{"formula": "β-Ga2O3", "sg": "C2/m", "case": "Cu on Ga's site, charge -1, spin 1/2, on the Ga site with 6 O at a mean 2.00 Å, about C1 symmetry, nucleus: O with 2 Ga at 1.80 to 1.88 Å and 1 Cu at 2.08 Å, 2.08 Å from the atom with the most spin", "xc": "r²SCAN on HSE06 geometries", "C_Q(¹⁷O) [MHz]": -4.46, "Voronoi spin population of the atom [electrons]": 0.025}
{"formula": "3C-carborundum", "case": "B_C defect, in its lowest form at each charge", "xc": "r2SCAN", "remark": "not checked against measurements", "principal value of the isotropic elastic dipole tensor, P, for q = -1 and E_F = E_VBM (positive = expansive) [eV]": 7.5}
{"formula": "elementary step CH3N* → CH3* + N* over the nitrogen-terminated (10-11) facet of ε-phase TaN", "xc": "rev-vdW-DF2", "remark": "not checked against measurements", "ΔE_r (each adsorbed species calculated separately) [eV]": -0.21}
{"formula": "free-standing (-101) slab of monoclinic (P21/c) HfO2 with 8 cation layers", "case": "with 3 × (O replaced by NH) on each face per 35 Å² cell", "xc": "one-shot HSE06 on r²SCAN+rVV10 orbitals and geometries", "remark": "this method missed its lab check; sensitive to the arrangement of H; the k-mesh can miss a band edge", "average bulk-referenced IP of the two surfaces [eV]": 6.17}
{"formula": "amorphous In-Ga-Zn oxide (In:Ga:Zn = 10:1:1)", "case": "In atom (bonded to 5 O; 2.63 Å from the defect) at interstitial H (charge -1; as a hydroxyl; nearest metals In at 2.6 Å, In at 2.6 Å, In at 2.6 Å, In at 2.7 Å and In at 3.4 Å)", "xc": "HSE06 on r²SCAN geometries", "remark": "such values missed their lab check, which had only other elements; a learned potential made the glass; it may ionize in a larger cell; metals trap two of the electrons, and in HSE06 such forms are almost never as stable as charge +1", "quadrupole coupling constant C_Q of ¹¹⁵In [MHz]": 158}
{"formula": "InGaZnO4 in the amorphous state", "case": "O atom (bonded to 1 In, 1 Ga and 1 Zn; to 2 In, 1 Ga and 1 Zn without the defect; 2.86 Å from the defect) at interstitial H (charge -1; as H on metal; nearest metals In at 1.9 Å, In at 2.0 Å, Zn at 3.3 Å, Zn at 3.3 Å and Ga at 3.3 Å)", "xc": "r2SCAN", "remark": "such values missed their lab check; a learned potential made the glass; usually not the lowest form at this charge", "¹⁷O C_Q [MHz]": 4.87, "electric field gradient asymmetry parameter": 0.37}
{"formula": "Mo_6 on low-temperature (α) cristobalite SiO2(101), 4.9 Cl·nm⁻²", "case": "lowest form found, unreacted with the surface", "xc": "r²SCAN+rVV10", "remark": "this method missed its lab check; rests on an intact structure that is metastable against reacting with the surface", "per-atom dissociation energy of the supported cluster into isolated adatoms [eV]": 2.57, "energy to remove one atom from the cluster as an isolated adatom [eV]": 4.09, "formation energy per metal atom (reference: bulk metal) [eV]": 3.18, "binding energy per atom relative to free atoms (positive = bound) [eV]": 2.81, "energy to split into supported clusters of 4 and 2 atoms [eV]": 4.31, "energy to split into supported clusters of 3 and 3 atoms [eV]": 6.90}
{"formula": "Tl-substituted SiGe (F-43m, Ge-site dopant fraction 6.25%, dopant concentration 1.5×10²¹ cm⁻³)", "case": "ordered alloy, periodic array of neutral dopants, at the undoped r2SCAN lattice, no spin-orbit coupling", "xc": "LAK on r²SCAN geometries", "remark": "not checked against measurements", "E_c(L) − E_CBM in the undoped host [eV]": 0.450, "change in L-valley energy upon doping, measured from the conduction band edge [eV]": 0.034}